First-principles data

When TiMo$_2$C$_2$ (#15) is calculated with r2SCAN (remark: metallic, and in good metals electrons carry most of the heat), the Pugh's ratio B/G is 1.59, the longitudinal sound velocity is 7.73 km/s, the transverse elastic wave velocity v$_t$ is 4.52 km/s, the Debye velocity is 5.02 km/s, the θ$_{Debye}$ is 658 K and the lower limit of lattice thermal conductivity is 1.8 W/mK.